DFT results

4H-SiC, substitutional magnesium on the silicon site adjacent to a carbon-on-silicon antisite, 4H polytype, charge 0, spin 1, on the hexagonal site of Si and the quasi-cubic site of Si, about C1 symmetry, nucleus: C with 3 Si at 1.85 Å and 1 Mg at 2.17 Å, 3.15 Å from the atom with the most spin by HSE06 (remark: the ground state is unsure) → isotropic HFCC for ¹³C 21.3 MHz, anisotropic ¹³C HFC A_aniso (A∥ = A_iso + 2A_aniso) 22.2 MHz, spin density integrated over the atom's Voronoi cell 0.468 electrons, s-orbital spin population in the atom's PAW sphere 0.014 electrons, p-projected spin magnetization within the atom's PAW sphere 0.252 electrons
diamond (C), hafnium substitutional, charge -1, spin 1/2, about D2d symmetry, nucleus: C with 3 C at 1.49 Å and 1 Hf at 1.92 Å, 1.92 Å from the atom with the most spin, mean of 4 alike by PBEsol on HSE06 geometries → isotropic HFCC for ¹³C -6.16 MHz, anisotropic ¹³C HFC A_aniso (A∥ = A_iso + 2A_aniso) -0.41 MHz, spin density integrated over the atom's Voronoi cell 0.022 electrons